Calculated properties

H at the coincidence interface of Ir(111) with Ta-terminated WC-type TaN(0001), one solute atom per 1.02 nm², matched at 16:13 surface cells, rotated by 13.9°, TaN strained by 2.7% and 2.7% by r²SCAN (remark: this method missed its lab check; an idealized interface, with no sites tried inside the TaN; the host has moments that may be an artifact; the conductor would break within itself first) → Rice-Wang change in the work of separation per solute atom (negative if embrittling) (solute on the Ir fracture surface) -0.32 eV, change in the work of separation per area (solute on the Ir fracture surface) -0.05 J/m²
Ir Σ5 (001) twist GB (fcc) with S, solute coverage of one atom per 0.74 nm² by r²SCAN (remark: only its sign was checked against measurements) → Rice-Wang change in the work of separation per solute atom (negative if embrittling) (solute left where the cleavage finds it) -3.11 eV, change in the work of separation per area (solute left where the cleavage finds it) -0.67 J/m²
Al on the Si site at the Σ11 (113)[1-10] symmetric tilt grain boundary in fluorite NiSi2, solute coverage of one atom per 0.72 nm² by r²SCAN (remark: not checked against measurements) → Rice-Wang change in the work of separation per solute atom (negative if embrittling) (solute left where the cleavage finds it) 0.57 eV, change in the work of separation per area (solute left where the cleavage finds it) 0.13 J/m², free-surface segregation energy from a substitutional site in bulk NiSi2 (negative if bound) (solute left where the cleavage finds it) 0.70 eV
interstitial C at the coincidence interface of tetragonal MoSi2(110) with Ta-terminated WC-type TaN(0001), one solute atom per 0.71 nm², matched at 4:9 surface cells, rotated by 0.1°, TaN strained by 2.8% and 2.5% by RPBE (remark: the same calculation in r2SCAN missed its lab check; an idealized interface, with no sites tried inside the TaN; a lower, rearranged form isn't counted; the conductor would break within itself first) → Rice-Wang change in the work of separation per solute atom (negative if embrittling) (solute on the MoSi2 fracture surface) -0.03 eV
interstitial fluorine at the (310)[001] Σ5 symmetric tilt grain boundary of L1₂ Al3Sc, solute coverage of one atom per 1.06 nm² by RPBE (remark: not checked against measurements) → Rice-Wang change in the work of separation per solute atom (negative if embrittling) (solute left where the cleavage finds it) -1.35 eV
Si replacing Al at the (112)[1-10] STGB in θ-CuAl2, solute coverage of one atom per 0.83 nm² by r²SCAN (remark: not checked against measurements; the fracture surfaces are metastable) → Rice-Wang change in the work of separation per solute atom (negative if embrittling) (solute at its most stable site on either fracture surface) -0.75 eV, change in the work of separation per area (solute at its most stable site on either fracture surface) -0.15 J/m², free-surface segregation energy from a substitutional site in bulk CuAl2 (negative if bound) (solute at its most stable site on either fracture surface) -0.82 eV
Al at the coincidence interface of Ir(111) with Si-terminated 3C-SiC(111), one solute atom per 0.77 nm², matched at 4:3 surface cells, rotated by 30°, SiC strained by 1.9% and 1.9% by RPBE (remark: the same calculation in r2SCAN missed its lab check; an idealized interface, with no sites tried inside the SiC; the conductor would break within itself first) → Rice-Wang change in the work of separation per solute atom (negative if embrittling) (solute on the Ir fracture surface) -0.07 eV
H at the fcc Cu Σ13 (320)[001] symmetric tilt boundary, solute coverage of one atom per 0.69 nm² by PBEsol (remark: only its sign in r2SCAN was checked against measurements) → Rice-Wang change in the work of separation per solute atom (negative if embrittling) (solute at its most stable site on either fracture surface) -0.39 eV
(112)[1-10] symmetric tilt GB of C11b WSi2 with an interstitial C solute, solute coverage of one atom per 0.82 nm² by r²SCAN (remark: not checked against measurements) → Rice-Wang change in the work of separation per solute atom (negative if embrittling) (solute at its most stable site on either fracture surface) -1.21 eV, change in the work of separation per area (solute at its most stable site on either fracture surface) -0.24 J/m², free-surface segregation energy from an interstitial site in bulk WSi2 (negative if bound) (solute at its most stable site on either fracture surface) -3.50 eV
F at the Σ13 (31-40)[0001] symmetric tilt grain boundary in hcp Ru, solute coverage of one atom per 0.83 nm² by PBEsol (remark: only its sign in r2SCAN was checked against measurements) → Rice-Wang change in the work of separation per solute atom (negative if embrittling) (solute at its most stable site on either fracture surface) -4.01 eV
In at the coincidence interface of Cu(111) with Ti-terminated TiN(111), one solute atom per 0.66 nm², matched at 4:3 surface cells, rotated by 30°, TiN strained by -2.4% and -2.4% by PBEsol (remark: the same calculation in r2SCAN missed its lab check; an idealized interface, with no sites tried inside the TiN; the conductor would break within itself first) → Rice-Wang change in the work of separation per solute atom (negative if embrittling) (solute on the Cu fracture surface) -1.02 eV
W substituting for Rh at the Σ3 (111)[1-10] symmetric tilt grain boundary in CsCl-type RhAl, one solute atom per 0.61 nm² by r²SCAN (remark: not checked against measurements; the fracture surfaces are metastable) → Rice-Wang change in the work of separation per solute atom (negative if embrittling) (solute left where the cleavage finds it) 0.75 eV, change in the work of separation per area (solute left where the cleavage finds it) 0.20 J/m², free-surface segregation energy from a substitutional site in bulk RhAl (negative if bound) (solute left where the cleavage finds it) -0.11 eV
Mg-doped Σ9 (221)[1-10] symmetric tilt grain boundary in bcc Mo, solute coverage of one atom per 0.89 nm² by RPBE (remark: only its sign in r2SCAN was checked against measurements) → Rice-Wang change in the work of separation per solute atom (negative if embrittling) (solute at its most stable site on either fracture surface) -1.00 eV
O at the (11-21)[1-100] symmetric tilt grain boundary in hcp Ti, one solute atom per 0.74 nm² by PBEsol (remark: only its sign in r2SCAN was checked against measurements; the host has moments that may be an artifact) → Rice-Wang change in the work of separation per solute atom (negative if embrittling) (solute at its most stable site on either fracture surface) 0.01 eV
Bi segregated at the Σ9 (221)[1-10] symmetric tilt grain boundary in fcc Al, solute coverage of one atom per 0.96 nm² by r²SCAN (remark: only its sign was checked against measurements) → Rice-Wang change in the work of separation per solute atom (negative if embrittling) (solute at its most stable site on either fracture surface) -1.86 eV, change in the work of separation per area (solute at its most stable site on either fracture surface) -0.31 J/m²
substitutional Cu on the Ir site at the Σ3 (111)[1-10] symmetric tilt grain boundary of CsCl-type IrAl, solute coverage of one atom per 0.62 nm² by PBEsol (remark: not checked against measurements; the fracture surfaces are metastable) → Rice-Wang change in the work of separation per solute atom (negative if embrittling) (solute at its most stable site on either fracture surface) -1.42 eV
Ta segregated to the coincidence interface between Mo(110) and Ru(0001), one solute per 1.05 nm² of interface, lattice-matched at 15:16 surface cells with a 24.7° twist, mismatch strain of 3% and 0.9% taken up by Ru by PBEsol (remark: the same calculation in r2SCAN missed its lab check; an idealized interface, with no sites tried inside the Ru) → Rice-Wang change in the work of separation per solute atom (negative if embrittling) (solute on the Ru fracture surface) 1.02 eV
C substituting for Si at the coincidence interface of tetragonal MoSi2(110) with Si-terminated 3C-SiC(111), one solute atom per 0.71 nm², with SiC strained -2% and -2.3% to fit a 4:9 surface-cell match at 0.1° rotation by r²SCAN (remark: this method missed its lab check; an idealized interface, with no sites tried inside the SiC; a lower, rearranged form isn't counted; may not be fully relaxed; includes a transfer of charge that parted faces wouldn't have) → Rice-Wang change in the work of separation per solute atom (negative if embrittling) (solute on the SiC fracture surface) 0.22 eV, change in the work of separation per area (solute on the SiC fracture surface) 0.05 J/m²
interstitial H at the coincidence interface of tetragonal MoSi2(110) with two sheets of graphene, solute density one per 0.71 nm², 4:13 coincidence cell, 13.9° rotation, graphene strained by 2.1% and 1.8% by rev-vdW-DF2 (remark: the same calculation in r2SCAN missed its lab check; an idealized interface, with no sites tried inside the graphene) → Rice-Wang change in the work of separation per solute atom (negative if embrittling) (solute on the MoSi2 fracture surface) -0.23 eV
Mn at the Cu(111)/C-terminated 3C-SiC(-1-1-1) coincidence interface, one solute atom per 0.72 nm², with SiC strained -1.4% and -1.4% to fit a 13:9 surface-cell match at 13.9° rotation by r²SCAN (remark: this method missed its lab check; an idealized interface, with no sites tried inside the SiC; includes a transfer of charge that parted faces wouldn't have) → Rice-Wang change in the work of separation per solute atom (negative if embrittling) (solute on the SiC fracture surface) -0.62 eV, change in the work of separation per area (solute on the SiC fracture surface) -0.14 J/m²
Cu substituting for Sc at the coincidence interface of Al3Sc(111) with N-terminated TiN(111), one solute atom per 0.87 nm², matched at 1:4 surface cells, rotated by 0°, TiN strained by -3.4% and -3.4% by RPBE (remark: the same calculation in r2SCAN missed its lab check; an idealized interface, with no sites tried inside the TiN; the conductor would break within itself first) → Rice-Wang change in the work of separation per solute atom (negative if embrittling) (solute on the Al3Sc fracture surface) 0.05 eV
As-for-Si substitution at the Si-terminated CoSi2(111)/Ta-terminated TaN(0001) (WC-type) CSL interface, one solute atom per 0.86 nm², with TaN strained -2.2% and -2.2% to fit a 7:12 surface-cell match at 10.9° rotation by r²SCAN (remark: this method missed its lab check; an idealized interface, with no sites tried inside the TaN; the conductor would break within itself first) → Rice-Wang change in the work of separation per solute atom (negative if embrittling) (solute on the CoSi2 fracture surface) -1.06 eV, change in the work of separation per area (solute on the CoSi2 fracture surface) -0.20 J/m²
S at the Σ5 (310)[001] symmetric tilt grain boundary in fcc Ag, one solute atom per 1.07 nm² by PBEsol (remark: only its sign in r2SCAN was checked against measurements) → Rice-Wang change in the work of separation per solute atom (negative if embrittling) (solute left where the cleavage finds it) -0.88 eV
S substituting for Cu at the coincidence interface of Al-terminated θ-CuAl2(001) with TiN(001), one solute atom per 0.72 nm², with TiN strained 0.3% and 0.3% to fit a 1:4 surface-cell match at 0° rotation by RPBE (remark: the same calculation in r2SCAN missed its lab check; an idealized interface, with no sites tried inside the TiN) → Rice-Wang change in the work of separation per solute atom (negative if embrittling) (solute on the CuAl2 fracture surface) -1.59 eV